| formula | space group | functional | average in-plane electron effective mass (r2SCAN) [mₑ] |
|---|---|---|---|
| BrGaSe | P63mc, hexagonal | derived from a calculation of effective masses (r2SCAN on HSE06+D3's structure, without spin-orbit coupling) | 0.16 |